First-principles data

Formula; Symmetry; Case; Functional; Remark; Result; experiment
zinc chromium oxide (ZnCr2O4); #141; -; PBEsol0; -; calculated energy band gap 4.96 eV; -
lanthanum yttrium aluminum oxide (La2YAlO6); #6; -; MS2; doubtful: it includes the strain energy of another functional's geometry; E_f -3.45 eV atom⁻¹; -
rutile WO2; #136; -; PET-MAD-S 1.6 (machine-learned potential); -; "second-order elastic constant C44 155.8 GPa; VRH Poisson's ratio 0.268"; -
GeSi4; #166; uniaxial [1-100] strain of +0.75%; Tersoff (force field); -; "energy difference ΔE with respect to the unstrained lattice 0.525 meV per atom; uniaxial stress (tension positive) 1.077 GPa"; -
fayalite (Fe2SiO4); -; -; PBE+U; -; largest atomic spin magnetic moment 3.750 μB; ordered moment = 3.88 μB (fayalite, for Fe, 10 K, M1 site, canted, neutron diffraction)
InB7N8; Cmm2; -; PET-OMat-S+D3(BJ) (machine-learned potential); -; minimum optical phonon frequency ω_min at the Γ point (imaginary modes negative) -291.3 cm^-1; -
Ca-In compound CaIn2; #194; -; r²SCAN; -; E_f -0.59 eV atom⁻¹; -
Ti; #191; -; GGA-PBE; -; "lattice constant a 4.573 Å; c 2.827 Å; crystal density 4.659 g cm⁻³; mean NN distance 2.702 Å; shortest Ti nearest-neighbour distance 2.640 Å; longest Ti bond length in the first coordination shell 2.995 Å"; "a = 4.625, c = 2.813 Å (ω, hexagonal, 298 K); Ti (hexagonal, P63/mmc): density = 4.507 g/cm³ (298 K)"
cubic MgZrF6; -; -; SevenNet-0+D3(BJ) (machine-learned potential); -; V/N 16.3 Å^3/atom; -
Er-Ni-Ga compound Er2NiGa12; #125; -; GGA-PBE; -; "lattice constant a 5.994 Å; c 15.36 Å"; -
Ta6CN2; #12; -2.4% (001) biaxial strain; GGA-PBEsol; -; "electronic density of states near the Fermi level (within about 0.2 eV) 0.370 states/eV per atom; energy difference ΔE with respect to the unstrained lattice 21.22 meV per atom; mean in-plane stress (negative in compression) -11.06 GPa"; -
gallium aluminum phosphide (Ga3AlP4); #38; -1% (001) biaxial strain; GGA-PBE; -; "hole effective mass mh* harmonically averaged over directions 0.233 m₀; energy difference ΔE with respect to the unstrained lattice 1.800 meV per atom; mean in-plane stress (negative in compression) -1.383 GPa"; -